compound & space group & system & method & remark & result \\
\hline
NF3 adsorbate on a clean AlN(10-10) substrate & - & coverage 1.08 per nm², reacted: split into N (on N) and 3 × F (on Al), 3 F-N bonds opened & r2SCAN+rVV10 & not checked against measurements; other products may be lower & reactive adsorption energy from the gas (negative if exothermic) -10.72 eV \\
In-Ga-Zn oxide (amorphous, 5:1:6 metal atomic ratio) & - & O atom (bonded to 1 In and 3 Zn; 3.95 Å from the defect) at interstitial H (charge +1; as a hydroxyl; nearest metals Zn at 2.2 Å, Zn at 2.5 Å, In at 2.6 Å, In at 2.7 Å and Ga at 2.9 Å) & HSE06 on r2SCAN geometries & such values missed their lab check; a learned potential made the glass & ¹⁷O C_Q -2.57 MHz \\
amorphous Al2O3 with 7.2 OH per nm² & - & Mo(CO)6 adsorbed on a full inhibitor layer of HCOOH (bound by HCOOH + OH* → CHO2* + H2O; 4.5 per nm²), 1.11 nm² cell & ωB97M-V//r2SCAN+rVV10 & not checked against measurements; one patch of a glass that a learned potential made; the slab has a lower form & molecular adsorption energy, E(surface + molecule) − E(surface) − E(molecule) -0.65 eV \\
InMe3 adsorbed on fluorinated bixbyite In2O3(111), with 3.4 bridging F per nm² & - & coverage 0.56 per nm², reacted: split into InC2H6 (on F and O) and CH3 (on O), 1 In-C bond opened & rev-vdW-DF2//r2SCAN+rVV10 & not checked against measurements; electrons probably enter the slab's conduction band, so it's sensitive to the cell and method; other products may be lower & reactive adsorption energy from the gas (negative if exothermic) -2.16 eV \\
gaseous Rh(NH3) & - & name: amminerhodium & B2GP-PLYP-D3(BJ)//ωB97X-D3(BJ) & not checked against measurements; spin-contaminated; more diffuse functions might bind the anion more; the ion is at best metastable; a dipole-bound anion wouldn't show in this basis & adiabatic electron affinity (EA_a) 0.05 eV \\
zirconium(IV) oxide (ZrO2) & P42/nmc, #137 & Y(Zr), chemical potentials referenced to the elemental phases & hybrid DFT (HSE06) & a hybrid suits this metal reservoir poorly; not checked against measurements & formation energy (EF = Eg/2) 0.57 eV; stable charge state q at midgap EF -1 e; defect formation energy ΔHD,q (q = -1, EF = EV) 3.44 eV \\
gas-phase dissociation CuCp(SMe2) → Cu(SMe2) + Cp & - & - & ωB97M-V//ωB97X-D3(BJ) & not checked against measurements & bond cleavage energy at 0 K 3.43 eV \\
Ru(0001) surface with a 1/4 ML p(2×2) oxygen adlayer in hcp hollow sites & - & surface O atom (bonded to 2 Ru, and to Si of the adsorbate; 0.6 Å above the adsorbate-free surface's top heavy atom) beside intact adsorbed SiCl2, θ = 0.99 nm⁻² & r2SCAN ΔSCF on r2SCAN+rVV10 geometries & its lab check passed, but had no case like this; a bond of the surface opens & oxygen 1s electron binding energy below the Fermi level after calibration against a single experimental peak 529.92 eV \\